{"formula": "monoclinic Pd3Zn2O8", "sg": "C2/m, No. 12", "xc": "r2SCAN", "remark": "doubtful", "effective mass of electrons [m₀]": 1.10}
{"formula": "orthorhombic Ca2PtAu", "sg": "Amm2, No. 38", "case": "Ca-site La (LaCa) (next to 4 Au and 3 Pt), substituted fraction x = 1/12", "xc": "r2SCAN+SOC", "electronic DOS in a window of about ±0.4 eV centered on the Fermi energy [states/eV per atom]": 0.418}
{"formula": "tetragonal TiHfNbC3", "sg": "I4mm, No. 107", "case": "(110)-oriented surface, 6.7 Å slab", "xc": "r2SCAN", "vacuum work function [eV]": 3.71}
{"formula": "tetragonal ScAl2Si", "sg": "I-4m2, No. 119", "case": "(100)-oriented surface, 7.7 Å slab", "xc": "r2SCAN", "surface energy σ [J m⁻²]": 1.31}
{"formula": "NbGe", "sg": "P213", "case": "(001) surface, 15.3 Å film", "xc": "r2SCAN+SOC", "electronic DOS in a window of about ±0.2 eV centered on the Fermi energy [states/eV per atom]": 0.449}
{"formula": "tetragonal Hf5In3", "sg": "P4/mmm, No. 123", "case": "(110)-oriented surface, 10.9 Å slab", "xc": "HSE06", "remark": "doubtful: it includes the strain energy of another functional's geometry", "surface energy σ [J m⁻²]": 1.68}
{"formula": "monoclinic Cs2SnZn2Te4", "sg": "C2/m, No. 12", "case": "(010)-oriented surface, 6.7 Å slab", "xc": "HSE06", "theoretical band gap [eV]": 1.79}
{"formula": "monoclinic ordered In0.25Ga0.75P0.75Sb0.25", "sg": "Cm, No. 8", "xc": "PET-OMAD-S (machine-learned potential)", "average volume per atom [Å³ per atom]": 23.4}
{"formula": "cubic HfTiMoNi", "sg": "F-43m, No. 216", "xc": "HSE06", "electronic DOS in a window of about ±0.4 eV centered on the Fermi energy [states/eV per atom]": 0.422}
{"formula": "monoclinic ordered Sc0.5Ga0.25Al0.25N", "sg": "P2/m, No. 10", "case": "Al-site In (InAl), substituted fraction x = 1/4", "xc": "r2SCAN", "cell length a [angstrom]": 5.286, "b lattice parameter [angstrom]": 3.106, "lattice constant c [angstrom]": 5.382, "average of the 6 shortest interatomic distances from the doping site [angstrom]": 2.235, "ΔV/V (per-atom volumes) [%]": 2.814}
{"formula": "Zr2PtGe2", "sg": "P4/mbm", "case": "(100) surface, 6.5 Å film", "xc": "BEEF-vdW", "IP [eV]": 3.94}
{"formula": "trigonal ordered Ga2.5Al0.5N2P", "sg": "P3, No. 143", "case": "neutral missing P atom (VP) (next to 4 Ga), 36-atom cell, chemical potentials of the pure elements", "xc": "MACE-MPA-0 (machine-learned potential)", "formation energy [eV]": 1.67}
{"formula": "tetragonal Sc2NiAl", "sg": "P4/mmm, No. 123", "case": "(110)-oriented surface, 9.1 Å slab", "xc": "r2SCAN", "average nearest-neighbor distance [angstrom]": 2.665, "vertical distance between the film's topmost and bottommost nuclei [angstrom]": 6.971, "shortest nearest-neighbor distance [angstrom]": 2.515}
{"formula": "monoclinic ordered HfS0.5Se1.5", "sg": "P2/m, No. 10", "case": "S-site Br (BrS), substituted fraction x = 1/4", "xc": "HSE06+D3(BJ)", "substitution energy E_sub [eV]": 0.56}
{"formula": "rhombohedral Au4In2Sb", "sg": "R-3m, No. 166", "case": "(10-11)-oriented surface, 15.6 Å slab", "xc": "WC", "theoretical band gap [eV]": 0.00}
{"formula": "rhombohedral Ta3W2Mo3", "sg": "R-3m, No. 166", "case": "Ta-site Sc (ScTa), substituted fraction x = 1/12", "xc": "v2-sregTM", "electronic DOS in a window of about ±0.4 eV centered on the Fermi energy [states/eV per atom]": 0.662}
{"formula": "sanmartinite (zinc tungsten oxide)", "case": "Zn-site Ga (GaZn), substituted fraction x = 1/4", "xc": "HSE06", "theoretical largest E_g near the Fermi energy [eV]": 4.210, "theoretical E_gap (HOMO-LUMO) [eV]": 0.000}
{"formula": "hexagonal AuCu3", "sg": "P63/mmc, No. 194", "case": "Cu-site Ag (AgCu), substituted fraction x = 1/18", "xc": "r2SCAN", "cell length a [angstrom]": 5.322, "lattice constant c [angstrom]": 4.350, "average of the 12 shortest interatomic distances from the doping site [angstrom]": 2.702, "ΔV/V (per-atom volumes) [%]": 2.000}
{"formula": "Hf5Te4", "sg": "I4/m", "case": "(110) surface, 15.0 Å film", "xc": "r2SCAN", "average nearest-neighbor distance [angstrom]": 2.890, "vertical distance between the film's topmost and bottommost nuclei [angstrom]": 12.71, "shortest nearest-neighbor distance [angstrom]": 2.864}
{"formula": "rhombohedral Ge9C", "sg": "R3m, No. 160", "case": "Ge-site Ga (GaGe) (site 8 of 9), substituted fraction x = 1/36", "xc": "vdW-DF3-opt2", "electronic DOS in a window of about ±0.4 eV centered on the Fermi energy [states/eV per atom]": 0.117}
{"formula": "monoclinic Ti3Pd7", "sg": "C2/m, No. 12", "xc": "BEEF-vdW", "electronic DOS in a window of about ±0.2 eV centered on the Fermi energy [states/eV per atom]": 0.775}
{"formula": "trigonal TiPdGe", "sg": "P31m, No. 157", "case": "Pd-site Ru (RuPd), substituted fraction x = 1/9", "xc": "SCAN+rVV10", "remark": "doubtful: the average over energy may be far from the value at the Fermi level itself, and can even change the other way", "electronic DOS in a window of about ±0.4 eV centered on the Fermi energy [states/eV per atom]": 0.590}
{"formula": "monoclinic Fe5CoNi2", "sg": "P2/m, No. 10", "case": "large pair separation", "xc": "PBEsol", "electronic DOS in a window of about ±0.4 eV centered on the Fermi energy [states/eV per atom]": 0.996, "spin polarization near the Fermi level [%]": -40.58, "total magnetization of the cell [μ_B]": 31.5, "highest spin moment of any atom [μ_B]": 2.592, "binding energy E_b of the defect pair (negative for attraction) [eV]": 0.002}
{"formula": "YFeC", "sg": "P42/mmc", "case": "neutral Y vacancy, 24-atom cell", "xc": "LDA", "electronic DOS in a window of about ±0.4 eV centered on the Fermi energy [states/eV per atom]": 0.884, "spin polarization near the Fermi level [%]": -45.79, "total magnetization of the cell [μ_B]": 12.18, "highest spin moment of any atom [μ_B]": 2.099}